Computed values

a collision-limit estimate on ωB97M-V//PBE0-D3(BJ) gives the gas-phase reaction [In(NEtMe)3]2 → 2 In(NEtMe)3 (remark: not checked against measurements) a log10 of an upper bound on the high-pressure rate constant in s⁻¹ (200 °C) of 0.5, a log10 of an upper bound on the high-pressure rate constant in s⁻¹ (300 °C) of 4.3 and a log10 of an upper bound on the high-pressure rate constant in s⁻¹ (400 °C) of 6.9.
a collision-limit estimate on CCSD(T)//PBE0-D3(BJ) predicts that the gas-phase reaction HfCpCl3 → HfCpCl2 + Cl (remark: not checked against measurements) has a log10 of an upper bound on the high-pressure rate constant in s⁻¹ (200 °C) of -35.6, a log10 of an upper bound on the high-pressure rate constant in s⁻¹ (300 °C) of -26.3 and a log10 of an upper bound on the high-pressure rate constant in s⁻¹ (400 °C) of -19.8.
a collision-limit estimate on ωB97M(2)//PBE0-D3(BJ) gives the gas-phase reaction SbH2(NCO) → SbH2 + NCO (remark: not checked against measurements) a log10 of an upper bound on the high-pressure rate constant in s⁻¹ (200 °C) of -17.3, a log10 of an upper bound on the high-pressure rate constant in s⁻¹ (300 °C) of -11.2 and a log10 of an upper bound on the high-pressure rate constant in s⁻¹ (400 °C) of -6.9.
a collision-limit estimate on ωB97M(2)//PBE0-D3(BJ) predicts that the gas-phase reaction HfHCl3 → HfCl3 + H (remark: not checked against measurements) has a log10 of an upper bound on the high-pressure rate constant in s⁻¹ (200 °C) of -18.6, a log10 of an upper bound on the high-pressure rate constant in s⁻¹ (300 °C) of -12.5 and a log10 of an upper bound on the high-pressure rate constant in s⁻¹ (400 °C) of -8.2.
a collision-limit estimate on r2SCAN-D4//PBE0-D3(BJ) predicts that the gas-phase reaction Mo(MeCp)(CO)2(NO) → Mo(CO)2(NO) + MeCp (remark: not checked against measurements) has a log10 of an upper bound on the high-pressure rate constant in s⁻¹ (200 °C) of -30.1, a log10 of an upper bound on the high-pressure rate constant in s⁻¹ (300 °C) of -21.2 and a log10 of an upper bound on the high-pressure rate constant in s⁻¹ (400 °C) of -14.9.
a collision-limit estimate on r2SCAN-D4//PBE0-D3(BJ) predicts that the gas-phase reaction GeF2 → GeF + F (remark: not checked against measurements) has a log10 of an upper bound on the high-pressure rate constant in s⁻¹ (200 °C) of -44.4, a log10 of an upper bound on the high-pressure rate constant in s⁻¹ (300 °C) of -33.8 and a log10 of an upper bound on the high-pressure rate constant in s⁻¹ (400 °C) of -26.3.
a collision-limit estimate on ωB97M-V//PBE0-D3(BJ) predicts that the gas-phase reaction Si(NMe2)3(OH) → Si(NMe2)3 + OH (remark: not checked against measurements) has a log10 of an upper bound on the high-pressure rate constant in s⁻¹ (200 °C) of -43.6, a log10 of an upper bound on the high-pressure rate constant in s⁻¹ (300 °C) of -32.7 and a log10 of an upper bound on the high-pressure rate constant in s⁻¹ (400 °C) of -25.1.
a collision-limit estimate on r2SCAN-D4//PBE0-D3(BJ) predicts that the gas-phase reaction BCl2(OSiH3) → BCl(OSiH3) + Cl (remark: not checked against measurements) has a log10 of an upper bound on the high-pressure rate constant in s⁻¹ (200 °C) of -36.5, a log10 of an upper bound on the high-pressure rate constant in s⁻¹ (300 °C) of -27.2 and a log10 of an upper bound on the high-pressure rate constant in s⁻¹ (400 °C) of -20.6.